DFT results

At the harmonic transition-state theory on r2SCAN+rVV10//rev-vdW-DF2 level, the reaction AlH2(N(CH3)3)* → AlH(N(CH3)3)* + H* on Al/Co-terminated CoAl(110) (remark: the same calculation in rev-vdW-DF2 missed its lab check on barriers; the slab's lower magnetic state isn't used) shows a log10 of the reverse reaction rate per site in s⁻¹ at unit coverages and 300 °C of 9.7.